Calculated properties

r²SCAN+rVV10 on rescaled rev-vdW-DF2 geometries gives inward diffusion of F at the Ir(111) surface (the most weakly bound atom of an adsorbed layer of 5.2 F atoms/nm² (3 per cell), with the others left on the surface, from its most stable site on the surface to that 2.15 to 4.3 Å deep) (remark: not checked against measurements; metastable, as a structure with another adatom moved lies lower; the saddle leads to a state with a displaced host atom; the saddle leads to a state with another adatom moved) an E_a (overall, without ZPE) of 6.55 eV.

RPBE//r²SCAN+rVV10 gives the etch step (*Ge)Ge(OH)3 + H(g) → *Ge• + GeH(OH)3(g) (H• breaking the last Ge-Ge back bond) on Ge(111) with one H on each top Ge atom (1.25 nm² cell) (remark: r2SCAN+rVV10 missed its lab check on barriers; no saddle was found; semilocal DFT tends to lower or remove radicals' barriers) a highest overall barrier between any state and a later state, with the desorption step counted of 0.00 eV.

r²SCAN+rVV10 on rescaled rev-vdW-DF2 geometries predicts that inward B transport at the C54-TiSi2(131) surface terminated by both Si and Ti (axes a < b < c, 1.4 B atoms/nm², from its most stable site on the surface to that up to 2.15 Å deep) (remark: not checked against measurements; a lower minimum on the outer side makes the barrier from there higher; the saddle leads to a state with a displaced host atom) has an E_a (overall, without ZPE) of 0.49 eV.

rev-vdW-DF2//r²SCAN+rVV10 predicts that the reaction O-AlMe(OiPr)* + OH → O-Al(OH)(OiPr)* + Me (ligand's substitution by a radical; following O-H* + AlMe2(OiPr) → O-AlMe(OiPr)* + CH4; the grafted Al is bonded to one O and one OH of the surface) on hydroxylated alpha-Al2O3 (0001) surface with 15.3 bridging OH groups per square nanometre (1.37 nm² cell) (remark: not checked against measurements; no saddle was found) has an energetic span δE, max(E_j − E_i) with state j after state i, desorption included of 0.27 eV.

rev-vdW-DF2 predicts that Si diffusion into the Al-terminated γ-TiAl(110) surface (indices of the four-atom cell, 1.5 Si atoms/nm², from its most stable site on the surface to that up to 2.15 Å deep) (remark: not checked against measurements; metastable, as a structure with a displaced host atom lies lower; a whole plane shifted sideways, so it may depend on the slab's size; a lower route may have been missed; the saddle leads to a state with a displaced host atom) has an E_a (overall, without ZPE) of 1.89 eV.

HSE06-D3(BJ)//r²SCAN+rVV10 gives the ligand transfer F* + HCOOH → HCOO* + HF, which hands HCOO to a top Zn atom (originally bonded to 5 F) on ZnF2 (110) surface (1.65 nm² cell) (remark: r2SCAN+rVV10 missed its lab check on barriers; the product has a lower form) a highest overall barrier between any state and a later state, with the desorption step counted of 1.15 eV.

BEEF-vdW on rescaled rev-vdW-DF2 geometries predicts that inward H diffusion at Rh(100) (the most weakly bound atom of an adsorbed layer of 10.4 H atoms/nm² (6 per cell), with the others left on the surface, from its most stable site on the surface to that up to 2.15 Å deep) (remark: not checked against measurements; the saddle leads to a state with another adatom moved) has an E_a (overall, without ZPE) of 0.93 eV.

r²SCAN+rVV10 on rescaled rev-vdW-DF2 geometries predicts that inward F diffusion at Cu(100) (1.7 F atoms/nm², from its most stable site on the surface to that 2.15 to 4.3 Å deep) (remark: not checked against measurements; has an imaginary mode, so a lower structure may lie near; a lower route may have been missed; the saddle leads to a state with a displaced host atom) has an E_a (overall, without ZPE) of 3.36 eV.

rev-vdW-DF2//r²SCAN+rVV10 gives the ligand transfer F* + In(CH3)3 → CH3* + InF(CH3)2, which hands CH3 to a top Zr atom (originally bonded to 5 F and 3 O) on fluorinated (-111) surface of monoclinic ZrO2 with 18.0 F atoms per nm² (1.33 nm² cell) (remark: r2SCAN+rVV10 missed its lab check on barriers; a lower path may exist; a more strongly bound state lies off this path; the starting site has a lower form; the surface is metastable, as it has a lower form) a highest overall barrier between any state and a later state, with the desorption step counted of 1.41 eV.

rev-vdW-DF2//r²SCAN+rVV10 gives the ligand transfer F* + TiCl4 → Cl* + TiFCl3, which hands Cl to a top Sn atom (originally bonded to 6 F; already with 1 Cl in place of as many F) on SnF4(001) (1.65 nm² cell) (remark: r2SCAN+rVV10 missed its lab check on barriers; a lower path may exist; the product has a lower form; the saddle may be that of another motion) a highest overall barrier between any state and a later state, with the desorption step counted of 1.17 eV.

HSE06-D3(BJ)//r²SCAN+rVV10 gives the reaction O-SnMe(NMe2)2* + H2O → O-SnMe(NMe2)(OH)* + HNMe2 (co-reactant's ligand exchange; following O-H* + SnMe(NMe2)3 → O-SnMe(NMe2)2* + HNMe2; the grafted Sn is bonded to one O and one OH of the surface) on hydroxylated rutile SnO2(110), with 4.7 terminal OH and 4.7 bridging OH per nm² (1.29 nm² cell) (remark: r2SCAN+rVV10 missed its lab check on barriers; a barrierless path may exist; a lower path may exist; a structure isn't fully relaxed; charge probably enters the slab's conduction band, so it's sensitive to the k-mesh and method; no saddle was found; sensitive to the slab's thickness) an energetic span δE, max(E_j − E_i) with state j after state i, desorption included of 0.93 eV.

rev-vdW-DF2//r²SCAN+rVV10 gives the ligand transfer F* + SiCl4 → Cl* + SiFCl3, which hands Cl to a top Ga atom (originally bonded to 5 F; already with 1 Cl in place of as many F) on 5-coordinated surface site of GaF3 (01-12) (2.01 nm² cell) (remark: r2SCAN+rVV10 missed its lab check on barriers; a higher saddle may lie on the way; other bonds change too; the ligand ends on another atom; the saddle covers only a later part of the step) a highest overall barrier between any state and a later state, with the desorption step counted of 0.05 eV.

r²SCAN+rVV10 gives the ligand transfer F* + Hacac → acac* + HF, which hands acac to a top Sc atom (originally bonded to 5 F) on ScF3(100) at its fivefold site (1.62 nm² cell) (remark: this method missed its lab check on barriers; a higher saddle may lie on the way; a lower path may exist; a more strongly bound state lies off this path) a highest overall barrier between any state and a later state, with the desorption step counted of 1.03 eV.

BEEF-vdW on rescaled rev-vdW-DF2 geometries gives outdiffusion of oxygen at the ZrSi2(021) surface with Si termination (axes c < a < b, the most weakly bound atom of an adsorbed layer of 4.9 O atoms/nm² (3 per cell), with the others left on the surface, from its most stable site up to 2.58 Å deep to that on the surface) (remark: not checked against measurements) an E_a (overall, without ZPE) of 0.73 eV.

r²SCAN+rVV10 gives the reaction O-H* + SiH2(NEt2)2 → O-SiH2(NEt2)* + HNEt2 (first ligand exchange) on hydroxylated wurtzite ZnO(10-10), with 3.0 terminal OH, 3.0 bridging OH and 3.0 H2O per nm² (1.34 nm² cell) (remark: this method missed its lab check on barriers; a higher saddle may lie on the way; a lower path may exist; the path ends above the lowest product, and the step's own rise may be far lower) an energetic span δE, max(E_j − E_i) with state j after state i, desorption included of 1.04 eV.

RPBE on rescaled rev-vdW-DF2 geometries predicts that inward diffusion of O at the Ni/Si-terminated NiSi(010) surface (axes b < a < c, the most weakly bound atom of an adsorbed layer of 10.4 O atoms/nm² (6 per cell), with the others left on the surface, from its most stable site on the surface to that up to 2.15 Å deep) (remark: not checked against measurements; a whole plane shifted sideways, so it may depend on the slab's size) has an E_a (overall, without ZPE) of 2.50 eV.

rev-vdW-DF2 predicts that inward diffusion of B at the Al/Ru-terminated RuAl(110) surface (1.3 B atoms/nm², from its most stable site on the surface to that up to 2.15 Å deep) (remark: not checked against measurements) has an E_a (overall, without ZPE) of 0.79 eV, a ΔZPE‡ of -0.01 eV and a preexponential factor A at 300 °C of 5.3e+12 s⁻¹.

BEEF-vdW on rescaled rev-vdW-DF2 geometries gives inward B diffusion at Nb(110) (1.6 B atoms/nm², from its most stable site up to 2.15 Å deep to that 2.15 to 4.3 Å deep) (remark: not checked against measurements) an E_a (overall, without ZPE) of 1.36 eV.

rev-vdW-DF2//r²SCAN+rVV10 predicts that the reaction N-H* + Sn(tBu)(NMe2)3 → N-Sn(tBu)(NMe2)2* + HNMe2 (first ligand exchange) on β-phase Si3N4(0001) at coverages of 6.0 NH2 nm⁻² and 6.0 NH nm⁻² (1.50 nm² cell) (remark: r2SCAN+rVV10 missed its lab check on barriers; includes a rearrangement after desorption) has an overall barrier height including desorption, max(E_j − E_i) over all states i and later states j of 1.26 eV.

rev-vdW-DF2//r²SCAN+rVV10 gives the reaction N-H* + N-Al(NH2)2* → (N)2Al(NH2)* + NH3 (condensation; following N-H* + AlMe3 → N-AlMe2* + CH4 and then N-AlMe2* + NH3 → N-AlMe(NH2)* + CH4 and then N-AlMe(NH2)* + NH3 → N-Al(NH2)2* + CH4; the grafted Al is bonded to one N and one NH2 of the surface) on (10-10) surface of AlN with one NH2 group on each outermost aluminum atom and one hydrogen atom on each outermost nitrogen atom (0.93 nm² cell) (remark: not checked against measurements; may be largely strain; the path ends above the lowest product, and the step's own rise may be far lower) an overall barrier height including desorption, max(E_j − E_i) over all states i and later states j of 2.47 eV.

BEEF-vdW on rescaled rev-vdW-DF2 geometries gives outward diffusion of O at the Pt(111) surface (the most weakly bound atom of an adsorbed layer of 4.2 O atoms/nm² (2 per cell), with the others left on the surface, from its most stable site up to 2.15 Å deep to that on the surface) (remark: not checked against measurements) an E_a (overall, without ZPE) of 0.11 eV.

rev-vdW-DF2//r²SCAN+rVV10 predicts that the reaction O-SiH2(NEt2)* + OH → O-SiH2(OH)* + NEt2 (ligand's substitution by a radical; following O-H* + SiH2(NEt2)2 → O-SiH2(NEt2)* + HNEt2; the grafted Si is bonded to one O of the surface) on α-cristobalite SiO2(101) with 4.9 single silanols per nm² (1.63 nm² cell) (remark: not checked against measurements; no saddle was found) has an energetic span δE, max(E_j − E_i) with state j after state i, desorption included of 0.77 eV.

BEEF-vdW on rescaled rev-vdW-DF2 geometries predicts that inward diffusion of S at the Si-terminated IrSi(011) surface (axes b < a < c, 1.3 S atoms/nm², from its most stable site up to 2.15 Å deep to that 2.15 to 4.3 Å deep) (remark: not checked against measurements; metastable, as a structure with a displaced host atom lies over 1 eV lower; a whole plane shifted sideways, so it may depend on the slab's size) has an E_a (overall, without ZPE) of 1.29 eV.

RPBE on rescaled rev-vdW-DF2 geometries gives out-diffusion of F toward the Ni-terminated δ-Ni2Si(100) surface (axes b < a < c, the most weakly bound atom of an adsorbed layer of 9.6 F atoms/nm² (5 per cell), with the others left on the surface, from its most stable site up to 2.15 Å deep to that on the surface) (remark: not checked against measurements; the layer reconstructs the surface, and other reconstructions may be lower; a whole plane shifted sideways, so it may depend on the slab's size; the saddle leads to a state with another adatom moved) an E_a (overall, without ZPE) of 0.22 eV.

rev-vdW-DF2//r²SCAN+rVV10 gives the etch step (*Si)2(*SiCl)CCl → the surface without it + CCl2(g) (CCl2 leaving, with its neighbour's Cl; C in place of the reacting Si atom) on (2×1)-reconstructed Si(100) surface with each dimer atom capped by a single Cl (1.18 nm² cell) (remark: r2SCAN+rVV10 missed its lab check on barriers; a spin crossing wasn't calculated; for the first to leave a perfect terrace; other bonds change too; the products lie above the transition state; the saddle covers only part of the step) a maximum energy increase from any state to any later state along the reaction path, counting desorption of 6.85 eV.

HSE06-D3(BJ)//r²SCAN+rVV10 predicts that the reaction OH* + H2S → SH* + H2O (surface group's replacement) on hydroxylated hexagonal La2O3(0001), with 10.0 OH per nm² (1.20 nm² cell) (remark: not checked against measurements; no saddle was found; the barrier from the intact adsorbed state is unknown; the product isn't quite the equation's) has an energetic span δE, max(E_j − E_i) with state j after state i, desorption included of 0.32 eV.

RPBE//r²SCAN+rVV10 predicts that the etch step *RuO + *Cl → RuOCl(g) (the Ru is an adatom, and takes Cl from the terrace) on Ru(10-10) + 1.1 Cl nm⁻² (terrace) (0.92 nm² cell) (remark: not checked against measurements; its electronic state is in doubt; r2SCAN+rVV10's magnetism here may be an artefact; the open-shell product is less sure; the saddle may be that of another motion) has a highest overall barrier between any state and a later state, with the desorption step counted of 5.09 eV.

r²SCAN+rVV10 on rescaled rev-vdW-DF2 geometries predicts that inward diffusion of H at the Sc-terminated ScSi(010) surface (axes c < a < b, the most weakly bound atom of an adsorbed layer of 10.3 H atoms/nm² (6 per cell), with the others left on the surface, from its most stable site on the surface to that up to 2.15 Å deep) (remark: not checked against measurements) has an E_a (overall, without ZPE) of 1.09 eV.

rev-vdW-DF2//r²SCAN+rVV10 gives the ligand transfer F* + B(CH3)3 → CH3* + BF(CH3)2, which hands CH3 to a top Mg atom (originally bonded to 5 F) on MgF2 (110) surface (1.58 nm² cell) (remark: r2SCAN+rVV10 missed its lab check on barriers; a lower path may exist; the product has a lower form) a highest overall barrier between any state and a later state, with the desorption step counted of 2.93 eV.

r²SCAN+rVV10 gives the reaction B2H6(g) → BH3* + BH3(g) (dissociative adsorption; one BH3 stays on the Si atom) at the two atoms of one dimer (bare Si and bare Ge) on otherwise H-covered Si(001)-2×1 (2.36 nm² cell) (remark: this method missed its lab check on barriers; a lower path may exist; no saddle was found; the path ends above the lowest product, and the step's own rise may be far lower) an energetic span δE, max(E_j − E_i) with state j after state i, desorption included of 1.10 eV.

rev-vdW-DF2 gives inward hopping of O at the Si termination of tetragonal MoSi2(112) (the most weakly bound atom of an adsorbed layer of 9.7 O atoms/nm² (8 per cell), with the others left on the surface, from its most stable site on the surface to that up to 2.15 Å deep) (remark: not checked against measurements; the layer reconstructs the surface, and other reconstructions may be lower; metastable, as a structure with another adatom moved lies lower) an E_a (overall, without ZPE) of 1.38 eV, a ΔZPE‡ of -0.03 eV and a preexponential factor A at 300 °C of 7.2e+12 s⁻¹.

RPBE on rescaled rev-vdW-DF2 geometries gives outward diffusion of N at the Si/Ti-terminated TiSi(210) surface (axes b < c < a, the most weakly bound atom of an adsorbed layer of 10.3 N atoms/nm² (10 per cell), with the others left on the surface, from its most stable site 2.15 to 4.3 Å deep to that up to 2.15 Å deep) (remark: not checked against measurements; the layer reconstructs the surface, and other reconstructions may be lower) an E_a (overall, without ZPE) of 1.10 eV.